Calculations on an O atom (bonded to 3 Al at 1.80 to 1.94 Å; 2.4 Å from the defect's centre; 2.7 Å into the amorphous Al2O3 from the interface) at an O vacancy (charge 0; 3.1 Å into the amorphous Al2O3 from the interface) in a stack of a-ZrO$_{2}$-coated a-Al$_{2}$O$_{3}$ with DFT-HSE06 (remark: one small model of the interface; includes a wider rearrangement of the stack) yield an O IAO charge (ground state) of -0.90 e.